Task: estimate the PBEsol+D3(BJ) result for body-centered tetragonal In (-1% uniaxial strain along [001]) (remark: doubtful: the k-mesh, or the interpolation on it, may be too coarse).
Answer: E_strained − E_unstrained 0.505 meV per atom and σ (uniaxial, tension positive) -0.465 GPa

Q: What does GFN1-xTB (tight binding) give for B20 CoSi [P213] (+1.2% uniaxial strain along [110])?
A: The E_strained − E_unstrained is 0.984 meV per atom and the σ (uniaxial, tension positive) is 2.265 GPa.

Task: estimate the DFT (PBEsol) result for ordered Rb0.25K0.5Na0.25Br [P2/m, No. 10] (-1.5% biaxial strain in the (001) plane).
Answer: E_strained − E_unstrained 1.077 meV per atom and ⟨σ_∥⟩ (tension positive) -0.341 GPa

Q: What does PET-OMat-S+D3(BJ) (machine-learned potential) give for MgSiO3 post-perovskite [Cmcm, No. 63] (+2% uniaxial strain along [010])?
A: The E_strained − E_unstrained is 3.980 meV per atom and the σ (uniaxial, tension positive) is 7.707 GPa.